Computed values

Calculations on MgCu₄P₂ in P4₂/mnm with r2SCAN meta-GGA yield a computed band gap of 0.0 eV.